triclinic LiInSnTe3Se (P1, triclinic) by DFT (PBEsol) -> calculated Eg^dir 0.960 eV
trigonal InGa2Al3Sb6 (P3m1, trigonal), biaxially strained by +2% in the (11-20) plane by HSE06 hybrid DFT -> calculated Eg^dir 0.505 eV, elastic strain energy 8.347 meV/atom, half-trace of the in-plane stress tensor (compression negative) 2.169 GPa
rhombohedral Ti4W (R-3m, rhombohedral) by HSE06 hybrid DFT -> D(E) averaged from about 0.2 eV below to about 0.2 eV above EF 0.706 states/eV per atom
tetragonal LiGa3As2Te2 (P-4m2, tetragonal) by HISS -> volume per atom 25.6 A^3/atom
monoclinic Sr2Hf3O8 (C2/m, monoclinic) by r2SCAN meta-GGA -> crystallographic density Dx 7.069 g/cc, mean nearest-neighbour distance 2.126 Å, lattice constant a 11.86 Å, b-axis lattice constant 6.516 Å, lattice parameter c 5.451 Å, angle between the a and c axes of the conventional cell 110.7 deg
tetragonal Ag4SSe (P4mm, tetragonal) by SCAN+rVV10 -> enthalpy of formation -0.07 eV atom⁻¹
tetragonal Hf2GaAs3 (P-4m2, tetragonal) by BEEF-vdW -> D(E) averaged from about 0.2 eV below to about 0.2 eV above EF 0.361 states/eV per atom
LuScB2O6 (R-3) by r2SCAN+D3(BJ)-ATM -> average ε∞ 3.440, isotropically averaged refractive index n(λ → ∞) 1.855, extraordinary minus ordinary refractive index -0.084
TiSn3S8 (R-3m) by BLYP -> enthalpy of formation -0.52 eV atom⁻¹
Mg2ZrIn (P4/mmm) by DFT (PBEsol) -> ρ × λ (directional average) 17.69 10⁻¹⁶ Ω m², ρλ perpendicular to the c-axis 17.97 10⁻¹⁶ Ω m², ρλ along the c-axis 17.17 10⁻¹⁶ Ω m², ν_VRH 0.227, polycrystalline longitudinal elastic wave velocity vl 5.160 km/s, transverse acoustic velocity vT in polycrystalline form 3.066 km/s
tetragonal Y2ScInN4 (P4/mmm, tetragonal), ε_biax = +3% in the (001) plane, all other strains zero by r2SCAN meta-GGA (remark: without LO-TO splitting) -> highest Γ-point phonon frequency 491 cm^-1
trigonal PbCdSnS3 (P3m1, trigonal) by MACE-MPA-0 (machine-learned potential) -> C44 26.40 GPa, ν_VRH 0.346, polycrystalline longitudinal elastic wave velocity vl 3.665 km/s, transverse acoustic velocity vT in polycrystalline form 1.778 km/s, ΘD (elastic) 205.7 K